{"formula": "La6AgAu", "sg": "I4/mmm", "xc": "r²SCAN", "mean atomic volume [Å^3/atom]": 32.9}
{"formula": "Mg(BF4)2", "sg": "C2/m", "xc": "r²SCAN+rVV10", "formation energy [eV/atom]": -3.25}
{"formula": "LaCo2SiP", "sg": "I4mm", "xc": "r²SCAN", "V_zz at the La nucleus [×10²¹ V/m²]": -4.78, "lanthanum electric field gradient (EFG) asymmetry parameter": 0.00, "abs(C_Q) for La [MHz]": 23.8, "highest zero-field quadrupole resonance frequency of the La nuclei [MHz]": 5.10, "V_zz at the Co nucleus [×10²¹ V/m²]": -2.78, "cobalt electric field gradient (EFG) asymmetry parameter": 0.11}
{"formula": "FrNp2O7", "sg": "P2/m", "xc": "r²SCAN", "absolute local spin moment on Np including SOC [μ_B]": 0.38}